trimethylsilylated α-cristobalite SiO2(101) (2.4 OSiMe3/nm², 2.4 OH/nm²), surface C atom (bonded to 3 H, and to C of the adsorbate; 0.3 Å below the adsorbate-free surface's top heavy atom) beside reacted benzaldehyde (turned into C8H9O (with CH3 from the slab, on Si)), adsorbed at an areal density of 0.61/nm²
functional: HSE06 ΔSCF on r2SCAN+rVV10 geometries
remark: its lab check passed, but had no case like this; one of several forms of this termination; other products may be lower
core-level C 1s binding energy (from the vacuum level of the adsorbate-free surface, calibrated to one measured line): 289.44 eV

InGaZnO4 (R3m) with W on 11.1% of the Zn sites (1.4×10²¹ cm⁻³), crystal with Ga and Zn in separate layers, periodic array of neutral dopants, at the undoped r2SCAN lattice, site symmetry m, no spin-orbit coupling
functional: LAK on r2SCAN geometries
remark: not checked against measurements
mean energy of the lowest majority-spin W d level in the conduction band (above the valence band edge): 2.31 eV
bottom of the lowest majority-spin W d level in the conduction band (above the valence band edge): 2.28 eV
top of the lowest majority-spin W d level in the conduction band (above the valence band edge): 2.34 eV
filling of the lowest majority-spin W d level in the conduction band: 100 %
share on W of the lowest majority-spin W d level in the conduction band: 71 %

Pt(111)/w-Al0.67Sc0.33N(0001)/Pt(111) capacitor in short circuit, 8 cation planes thick, ordered alloy with zigzag chains of the rarer cation, fcc Pt strained to fit the film, abrupt single-domain model, with Si in place of all the outermost cations at its top interface, at the top electrode
functional: LDA on r2SCAN+rVV10 geometries
remark: the same calculation in r2SCAN+rVV10 missed its lab check; an electrode reconstructed; includes any change in the interface's bonding
change in the electron barrier on polarization switching (pointing away from the electrode minus toward it): -0.65 eV

amorphous In-Zn-O with In:Zn = 1:3, H atom (neighbours Zn at 1.55 Å (which has 3 O), Zn at 1.74 Å (3 O); nearest O at 2.37 and 2.41 Å) at an O vacancy holding one H (charge -1; as H on metal; the missing O was bonded to 1 In and 3 Zn; nearest metals Zn at 1.5 Å, Zn at 2.0 Å, Zn at 2.1 Å, In at 2.1 Å and In at 3.5 Å)
functional: r²SCAN
remark: such values missed their lab check, which had only other elements; a learned potential made the glass; it may ionize in a larger cell; metals trap two of the electrons, and in HSE06 such forms are almost never as stable as charge +1
quadrupole coupling C_Q of ²H: 0.066 MHz
field-gradient asymmetry η: 0.47

aqueous cleavage of the Si-O bond of Si(CH3)3-OSi(OH)3 (a cluster model of a silylated oxide or low-k film) by HF with H3O⁺, with 3 extra waters treated explicitly, 1 mol L⁻¹ preassembled etchant, direct pathway involving no adduct
functional: LC-ωPBE-D3(BJ)/SMD//B3LYP-D4
remark: this method missed its lab check; the change with temperature is unreliable
log10 of the Eyring rate per bond in s⁻¹ (80 °C, 1 mol/L of preassociated etchant): -3.2

gas-phase reaction ZnCl(OiPr) → ZnCl + OiPr
functional: a collision-limit estimate on CCSD(T)//PBE0-D3(BJ)
remark: not checked against measurements
log10 of an upper bound on the high-pressure rate constant in s⁻¹ (200 °C): -22.9
log10 of an upper bound on the high-pressure rate constant in s⁻¹ (300 °C): -15.7
log10 of an upper bound on the high-pressure rate constant in s⁻¹ (400 °C): -10.6

gas-phase reaction MoO2Br2 + HOSiH2OSiH2OH → MoO(OSiH2OSiH2OH)(OH)Br2, path: proton relay through the neighboring OH; second reactant: a molecular model of a pair of neighbouring silanols; surface modeled: silica
functional: transition-state theory with Eckart tunneling on ωB97M-V//ωB97X-D3(BJ)
remark: not checked against measurements; the direct proton transfer may be lower
log10 of the rate constant in cm³ molecule⁻¹ s⁻¹ (100 °C, high-pressure limit): -23.5
log10 of the rate constant in cm³ molecule⁻¹ s⁻¹ (200 °C, high-pressure limit): -22.2
log10 of the rate constant in cm³ molecule⁻¹ s⁻¹ (300 °C, high-pressure limit): -21.4
log10 of the rate constant in cm³ molecule⁻¹ s⁻¹ (400 °C, high-pressure limit): -20.7

breaking of the Si-C bond by H2O attack on SiF3-CH3 (a molecular model of low-k organosilicate) in aqueous media, associative reaction in pure water with 3 more waters included explicitly, alternative to the lowest route found
functional: ωB97M-V/SMD//B3LYP-D4
remark: this method missed its lab check
Gibbs energy barrier at 25 °C (largest rise from the reactants or any minimum reached first): 153.8 kJ/mol

Si on the Cu site at the metastable symmetric Σ5 [001] tilt boundary with (310) boundary plane in θ-CuAl2, one solute per 0.91 nm² of boundary area
functional: RPBE
remark: not checked against measurements
segregation energy from a substitutional site in bulk CuAl2 (negative if bound) (most stable site): -0.10 eV

the reactant complex of the gas-phase insertion ZnCl2 + SiF2 → Zn(SiClF2)Cl, singlet
functional: ωB97X-D3(BJ)
Zn-Cl distance (bond that the reaction breaks): 2.18 Å
Zn-Cl Mayer bond order (bond that the reaction breaks): 0.79
Zn-Si distance (bond that the reaction forms): 3.10 Å
Zn-Si Mayer bond order (bond that the reaction forms): 0.06
Si-Cl distance (bond that the reaction forms): 2.57 Å
Si-Cl Mayer bond order (bond that the reaction forms): 0.42

gas-phase dissociative ionization e⁻ + Mo(iPrCp)2 → Mo(iPrCp)⁺ (rearranged) + iPrCp + 2 e⁻
functional: B2GP-PLYP-D3(BJ)//ωB97X-D3(BJ)
remark: not checked against measurements
thermochemical threshold energy at 0 K: 11.16 eV

amorphous HfO2 with 6.7 OH per nm², surface Hf atom (bonded to 6 O, and to N of the adsorbate; 3.2 Å below the adsorbate-free surface's top heavy atom) beside intact adsorbed imidazole, coverage 0.84 per nm²
functional: r2SCAN ΔSCF on r2SCAN+rVV10 geometries
remark: its lab check passed, but had no case like this; one small patch, and a learned potential made the glass; less sure for a transition metal in a compound
core-level Hf 4f7/2 binding-energy shift (relative to the substrate's own line): 0.25 eV
initial-state part of the Hf 4f7/2 shift (relative to the substrate's own line): 0.17 eV
final-state (screening) part of the Hf 4f7/2 shift (relative to the substrate's own line): 0.08 eV

Nb-site Ru in amorphous Ni60Nb40, site average
functional: r²SCAN
remark: a learned potential made the glass
Bader charge of Ru: -0.66 e
Bader volume of Ru: 17.8 Å³
magnetic moment of Ru: 0.0 μB
distance from Ru to its nearest atom: 2.62 Å

copper (space group Fm-3m), [1-12] step on the (110) surface, single-layer height, without reconstruction
functional: PBEsol
remark: the same calculation in r2SCAN+rVV10 missed its lab check
step formation energy per length (extrapolated to an isolated step from terraces 4.1 to 12.4 Å wide): 39.3 meV/Å

gas-phase reaction Rh(iPr-amd)(C2H4)2 + H2 → RhH(C2H4)2 + HiPr-amd, iPr-amd: N,N'-diisopropylacetamidinato
functional: ωB97M(2)//PBE0-D3(BJ)
remark: not checked against measurements; the saddle lies below the separated products; oxidative addition wasn't searched
activation enthalpy at 298 K (one step, from separated reactants): 74.5 kJ/mol

SiHF2 adsorbed on Rh(211)
functional: RPBE//rev-vdW-DF2
remark: the same calculation in rev-vdW-DF2 missed its lab check; some starts fell apart, so it may be short-lived
formation energy (against HF(g), SiH4(g) and H2(g)): -2.80 eV

3C-SiC (F-43m) containing 1.8×10²¹ cm⁻³ of substitutional N_Si (3.7% of the Si sublattice), neutral impurities periodically arranged on sites of 3m symmetry, undoped crystal's r2SCAN cell dimensions, no spin-orbit interaction
functional: r²SCAN
remark: not checked against measurements; the valence band edge is ill-defined
calculated mean energy of the minority-spin impurity band in the gap (above the valence band edge): 0.30 eV
calculated bottom of the minority-spin impurity band in the gap (above the valence band edge): -0.30 eV
calculated top of the minority-spin impurity band in the gap (above the valence band edge): 0.69 eV
filling of the minority-spin impurity band in the gap: 100 %
share on N of the minority-spin impurity band in the gap: 20 %
share on N's neighbors of the minority-spin impurity band in the gap: 26 %

the aqueous reaction H2O2 + Ga(OH)2(AsH2)(H2O) → H2O + Ga(OH)2(OAsH2)(H2O), undissociated molecules at 1 mol/L in pure water, no explicit solvent
functional: LC-ωPBE-D3(BJ)/SMD//B3LYP-D4
remark: checked against only a few measurements
Gibbs energy of reaction at 25 °C: -309.0 kJ/mol

monoclinic HfO2(010) between TiN(001) electrodes with 7.5 more O per nm², O atom (bonded to 1 Ti at 1.96 Å and 2 Hf at 2.14 to 2.17 Å; 2.8 Å from the defect's centre; 1.9 Å into the monoclinic HfO2(010) from the electrode's outer plane) at an N vacancy (in the electrode's outer plane) in a stack
functional: LAK ΔSCF on r2SCAN geometries
remark: atoms' shifts narrowly missed their lab check; one small model of the interface; includes a wider rearrangement of the stack; atoms move off their sites
core-level O 1s binding-energy shift (relative to the same atom without the defect): 0.71 eV

bare Ru(0001), reaction RuO4 → RuO4* (between the inhibitors) at a full inhibitor layer of hexafluoroacetylacetone (enol) (bound by Hhfac → C5HO2F6* + ½ H2; 2.5 per nm²), 1.57 nm² cell
functional: r2SCAN+rVV10
remark: not checked against measurements
reaction energy (from the separated reactants to the adsorbed products): -3.16 eV

the aqueous cleavage of the Si-N bond of Si(NHSiH3)(OH)2-NHSiH3 (a cluster model of silicon nitride) by HF with H3O⁺, 3 further explicit waters, etchant at 1 mol/L, its parts already together, associative path
functional: ωB97M-V/SMD//B3LYP-D4
remark: this method missed its lab check; no saddle was found, so a constrained structure stands in for it
Gibbs energy of the third transition state relative to the separated reactants (Si-N breaks, 25 °C): -10.7 kJ/mol

β-WB (space group Cmcm)
functional: r2SCAN + SOC + Boltzmann transport
remark: the same calculation in r2SCAN missed its lab check
phonon-limited resistivity at 673 K (along a): 46.8 μΩ cm
phonon-limited resistivity at 673 K (along b): 34.2 μΩ cm
phonon-limited resistivity at 673 K (along c): 30.6 μΩ cm
phonon-limited resistivity at 673 K (averaged over directions): 36.0 μΩ cm

reaction Ni(CH2CHCH)(Cp)* → Ni(Cp)* + CH2CHCH* on Ni(111)
functional: harmonic transition-state theory on RPBE//rev-vdW-DF2
log10 of the forward rate constant in s⁻¹ (200 °C): 10.9
log10 of the forward rate constant in s⁻¹ (300 °C): 11.2
log10 of the forward rate constant in s⁻¹ (400 °C): 11.5
log10 of the backward rate constant in s⁻¹ (300 °C, per site at unit coverages): 10.1

gas-phase dissociative ionization e⁻ + Zr(MeCp)2(OMe) → Zr(MeCp)(OMe)⁺ + MeCp + 2 e⁻
functional: PBE0-D3(BJ)//ωB97X-D3(BJ)
remark: not checked against measurements
thermochemical threshold energy at 0 K: 9.89 eV

amorphous Si3N4 surface with 4.3 NH2 nm⁻² and 4.3 NH nm⁻², RuO4 adsorbed on a full inhibitor layer of hexafluoroacetylacetone (enol) (bound by Hhfac + NH2* → C5HO2F6* + NH3; 1.7 per nm²), lateral cell area: 1.16 nm²
functional: transition-state theory on HSE06-D3(BJ)//r2SCAN+rVV10
remark: not checked against measurements; one patch of a glass that a learned potential made; the slab has a lower form; with estimated vibrations
Arrhenius activation energy of molecular desorption (250 °C): 0.25 eV
log10 of the rate constant of molecular desorption in s⁻¹ (150 °C): 12.4
log10 of the rate constant of molecular desorption in s⁻¹ (250 °C): 13.0

molybdenum thermal ALD on the Mo(321) surface by alternating MoO2I2 and H2O pulses, doses: 10 Pa for 2 s then 100 Pa for 10 s, with 5 s purges
functional: a mean-field microkinetic model on r2SCAN+rVV10//rev-vdW-DF2 (worse than guessing on published processes)
remark: this model missed its lab check; every site acts as a step edge in the model; saturation is unsure, as dense layers rebuild the surface; no growth of Mo, with solid MoO2 favoured; that may be false, as this functional puts deposition too far uphill; the precursor alone deposits more if its residues can form a compound
net Mo growth per cycle (300 °C): 0.00 atoms/nm²

Al self-diffusion along the Σ7 (321)[-111] symmetric tilt grain boundary in fcc Al
functional: PBEsol
remark: the same calculation in r2SCAN missed its lab check
activation energy including any defect formation (along [-111]): 0.76 eV
activation energy including any defect formation (along [1-45]): 0.76 eV
activation energy in the easiest direction minus the bulk's: -0.63 eV

interstitial H near the interface of SiO2 on Si0.75Ge0.25(110) strained to Si, 8.5 Å into the Si0.75Ge0.25 from interface 2, bonded to 2 Si at charge +1, bonded to 1 Si at charge -1
functional: HSE06
remark: one site in one model; this method missed its lab check; includes rebonding
mass-weighted displacement ΔQ between the charge states (+1/-1): 5.4 amu^½ Å

2×1-reconstructed Si(001) with all other surface sites terminated by Cl, reaction SiF4(g) → SiF3* + F* (dissociative adsorption) at the two atoms of one dimer (bare Si and bare Si), periodic cell with a 2.36 nm² cross section
functional: RPBE//r2SCAN+rVV10
remark: r2SCAN+rVV10 missed its lab check on barriers
activation barrier (from the adsorbed state): 0.69 eV
transition-state energy (relative to the separated reactants): 0.81 eV
reverse barrier: 1.82 eV
overall barrier (largest rise from any state to a later one): 0.81 eV

the gas-phase ion-pair formation e⁻ + Sr(OH)2 → Sr(OH)⁺ + OH⁻ + e⁻
functional: ωB97M-V//ωB97X-D3(BJ)
remark: not checked against measurements
thermochemical threshold energy at 0 K: 7.80 eV

gas-phase reaction Ti(OtBu)4 + NH3 → Ti(NH2)(OtBu)3 + tBuOH
functional: PBE0-D3(BJ)
remark: not checked against measurements; the saddle lies below the separated products; the barrier from the reactants' complex may be much higher
activation enthalpy at 298 K (one step, from separated reactants): 60.6 kJ/mol
activation entropy at 298 K and 1 bar (one step, from separated reactants): -177 J/(mol K)

pseudomorphic V on Pd(110)
functional: RPBE
remark: the same calculation in r2SCAN+rVV10 missed its lab check on wetting; the slab's magnetism may be an artefact
energy per atom to add monolayer 2 from the unstrained bulk metal: 0.48 eV
energy per atom to add monolayer 3 from the unstrained bulk metal: -0.30 eV
energy per atom to bury the first monolayer under the substrate's top layer: -0.68 eV